{"formula": "La2RuIn8", "sg": "P4/mmm", "xc": "r²SCAN", "⟨V_Bader⟩(La) [Å³]": 23.4, "⟨V_Bader⟩(Ru) [Å³]": 22.1, "⟨V_Bader⟩(In) [Å³]": 26.1}
{"formula": "tetragonal Sr₂NiIr₃Si₄", "sg": "P4̄m2", "xc": "r²SCAN", "⟨V_Bader⟩(Sr) [Å³]": 16.2, "⟨V_Bader⟩(Ni) [Å³]": 14.4, "⟨V_Bader⟩(Ir) [Å³]": 25.2, "⟨V_Bader⟩(Si) [Å³]": 12.9}
{"formula": "orthorhombic V₂RhPd₂Pt", "sg": "Pmc2₁", "xc": "r²SCAN", "⟨V_Bader⟩(V) [Å³]": 9.8, "⟨V_Bader⟩(Rh) [Å³]": 15.6, "⟨V_Bader⟩(Pd) [Å³]": 16.2, "⟨V_Bader⟩(Pt) [Å³]": 18.3}
{"formula": "tetragonal ZrInBi₂", "sg": "P4/mmm", "xc": "r²SCAN+rVV10", "⟨V_Bader⟩(Zr) [Å³]": 18.0, "⟨V_Bader⟩(In) [Å³]": 24.4, "⟨V_Bader⟩(Bi) [Å³]": 30.9}
{"formula": "Li2(SH)(SeH)", "sg": "Pm", "xc": "r²SCAN", "⟨V_Bader⟩(Li) [Å³]": 3.9, "⟨V_Bader⟩(H) [Å³]": 7.7, "⟨V_Bader⟩(Se) [Å³]": 41.6, "⟨V_Bader⟩(S) [Å³]": 37.5}
{"formula": "tetragonal SmIr₂Si₂", "sg": "P4/nmm", "xc": "r²SCAN", "⟨V_Bader⟩(Sm) [Å³]": 16.8, "⟨V_Bader⟩(Ir) [Å³]": 23.1, "⟨V_Bader⟩(Si) [Å³]": 10.7}
{"formula": "rhombohedral Ba₈RhP₃Cl₄", "sg": "R3̄m", "xc": "r²SCAN+rVV10", "⟨V_Bader⟩(Ba) [Å³]": 29.6, "⟨V_Bader⟩(Rh) [Å³]": 39.2, "⟨V_Bader⟩(P) [Å³]": 41.8, "⟨V_Bader⟩(Cl) [Å³]": 36.4}
{"formula": "tetragonal InSb₄F₁₃", "sg": "I4̄", "xc": "r²SCAN", "⟨V_Bader⟩(In) [Å³]": 29.8, "⟨V_Bader⟩(Sb) [Å³]": 18.1, "⟨V_Bader⟩(F) [Å³]": 15.0}
{"formula": "triclinic C₇H₈Cu₂N₁₆", "sg": "P1̄", "xc": "r²SCAN+rVV10", "⟨V_Bader⟩(Cu) [Å³]": 10.6, "⟨V_Bader⟩(C) [Å³]": 10.4, "⟨V_Bader⟩(N) [Å³]": 12.9, "⟨V_Bader⟩(H) [Å³]": 5.5}
{"formula": "tetragonal ordered Hf₀.₅Zr₁.₅Pt", "sg": "P4mm", "xc": "r²SCAN", "⟨V_Bader⟩(Hf) [Å³]": 16.9, "⟨V_Bader⟩(Zr) [Å³]": 16.5, "⟨V_Bader⟩(Pt) [Å³]": 25.0}
{"formula": "hexagonal HfPdSn", "sg": "P6₃mc", "xc": "r²SCAN", "⟨V_Bader⟩(Hf) [Å³]": 15.5, "⟨V_Bader⟩(Pd) [Å³]": 21.7, "⟨V_Bader⟩(Sn) [Å³]": 22.7}
{"formula": "Ba2GeSe5", "sg": "P21/c", "xc": "r²SCAN+rVV10", "⟨V_Bader⟩(Ba) [Å³]": 27.1, "⟨V_Bader⟩(Ge) [Å³]": 15.4, "⟨V_Bader⟩(Se) [Å³]": 33.1}
{"formula": "tetragonal CeUZn₂Sb₂O₂", "sg": "P4mm", "xc": "r²SCAN", "⟨V_Bader⟩(Ce) [Å³]": 19.7, "⟨V_Bader⟩(U) [Å³]": 21.1, "⟨V_Bader⟩(Zn) [Å³]": 15.7, "⟨V_Bader⟩(Sb) [Å³]": 33.4, "⟨V_Bader⟩(O) [Å³]": 13.0}
{"formula": "orthorhombic Y₆Pt₅Ag", "sg": "Immm", "xc": "r²SCAN", "⟨V_Bader⟩(Y) [Å³]": 14.7, "⟨V_Bader⟩(Pt) [Å³]": 28.9, "⟨V_Bader⟩(Ag) [Å³]": 24.5}
{"formula": "hexagonal Zr₁₀In₃Bi₃", "sg": "P6̄2m", "xc": "r²SCAN", "⟨V_Bader⟩(Zr) [Å³]": 19.2, "⟨V_Bader⟩(In) [Å³]": 28.8, "⟨V_Bader⟩(Bi) [Å³]": 31.6}
{"formula": "tetragonal LaNi₂", "sg": "I4₁/amd", "xc": "r²SCAN", "⟨V_Bader⟩(La) [Å³]": 21.6, "⟨V_Bader⟩(Ni) [Å³]": 17.7}
{"formula": "monoclinic La₅Ta₂O₁₂", "sg": "C2/m", "xc": "r²SCAN", "⟨V_Bader⟩(La) [Å³]": 19.0, "⟨V_Bader⟩(Ta) [Å³]": 9.8, "⟨V_Bader⟩(O) [Å³]": 15.2}
{"formula": "Y2B4C", "sg": "Immm", "xc": "r²SCAN", "⟨V_Bader⟩(Y) [Å³]": 13.5, "⟨V_Bader⟩(B) [Å³]": 10.2, "⟨V_Bader⟩(C) [Å³]": 13.7}
{"formula": "monoclinic NiSb₂Se₄", "sg": "C2/m", "xc": "r²SCAN+rVV10", "⟨V_Bader⟩(Ni) [Å³]": 11.8, "⟨V_Bader⟩(Sb) [Å³]": 24.1, "⟨V_Bader⟩(Se) [Å³]": 28.4}
{"formula": "hexagonal ScNi₂In", "sg": "P6₃/mmc", "xc": "r²SCAN", "⟨V_Bader⟩(Sc) [Å³]": 11.0, "⟨V_Bader⟩(Ni) [Å³]": 16.4, "⟨V_Bader⟩(In) [Å³]": 19.6}
{"formula": "Na2CeNpS4", "sg": "P2/m", "xc": "r²SCAN", "⟨V_Bader⟩(Na) [Å³]": 9.7, "⟨V_Bader⟩(Ce) [Å³]": 20.3, "⟨V_Bader⟩(Np) [Å³]": 21.1, "⟨V_Bader⟩(S) [Å³]": 33.8}
{"formula": "NaCl-type DyAs", "xc": "r²SCAN", "⟨V_Bader⟩(Dy) [Å³]": 16.8, "⟨V_Bader⟩(As) [Å³]": 32.0}
{"formula": "monoclinic C₄H₈O₂S₂", "sg": "P2₁/c", "xc": "r²SCAN+rVV10", "⟨V_Bader⟩(C) [Å³]": 9.3, "⟨V_Bader⟩(H) [Å³]": 5.6, "⟨V_Bader⟩(O) [Å³]": 16.9, "⟨V_Bader⟩(S) [Å³]": 17.2}
{"formula": "monoclinic PaTiCl₆", "sg": "C2/m", "xc": "r²SCAN+U+rVV10", "⟨V_Bader⟩(Pa) [Å³]": 19.7, "⟨V_Bader⟩(Ti) [Å³]": 11.6, "⟨V_Bader⟩(Cl) [Å³]": 30.7}
{"formula": "orthorhombic Mg₁₄FeAlO₁₆", "sg": "Pmmm", "xc": "r²SCAN+U", "⟨V_Bader⟩(Mg) [Å³]": 4.5, "⟨V_Bader⟩(Fe) [Å³]": 11.2, "⟨V_Bader⟩(Al) [Å³]": 3.3, "⟨V_Bader⟩(O) [Å³]": 13.8}
{"formula": "cubic ScGa", "sg": "Pm3̄m", "xc": "r²SCAN", "⟨V_Bader⟩(Sc) [Å³]": 12.3, "⟨V_Bader⟩(Ga) [Å³]": 25.0}
{"formula": "tetragonal ordered RuGe₀.₂Si₀.₈", "sg": "P4/mmm", "xc": "r²SCAN", "⟨V_Bader⟩(Ru) [Å³]": 15.1, "⟨V_Bader⟩(Ge) [Å³]": 11.7, "⟨V_Bader⟩(Si) [Å³]": 9.7}
{"formula": "tetragonal Nb₂VGa₂", "sg": "P4/mbm", "xc": "r²SCAN", "⟨V_Bader⟩(Nb) [Å³]": 16.3, "⟨V_Bader⟩(V) [Å³]": 13.5, "⟨V_Bader⟩(Ga) [Å³]": 17.0}
{"formula": "orthorhombic La₃GeTe₂", "sg": "Immm", "xc": "r²SCAN+rVV10", "⟨V_Bader⟩(La) [Å³]": 24.5, "⟨V_Bader⟩(Ge) [Å³]": 38.9, "⟨V_Bader⟩(Te) [Å³]": 42.4}
{"formula": "monoclinic Y₂AuZn", "sg": "Pm", "xc": "r²SCAN", "⟨V_Bader⟩(Y) [Å³]": 17.2, "⟨V_Bader⟩(Au) [Å³]": 32.9, "⟨V_Bader⟩(Zn) [Å³]": 26.7}
{"formula": "orthorhombic La₃YAl₂", "sg": "Pmc2₁", "xc": "r²SCAN", "⟨V_Bader⟩(La) [Å³]": 28.1, "⟨V_Bader⟩(Y) [Å³]": 22.4, "⟨V_Bader⟩(Al) [Å³]": 36.4}
{"formula": "tetragonal La₃HfPd₁₂", "sg": "P4/mmm", "xc": "r²SCAN", "⟨V_Bader⟩(La) [Å³]": 18.0, "⟨V_Bader⟩(Hf) [Å³]": 12.7, "⟨V_Bader⟩(Pd) [Å³]": 18.2}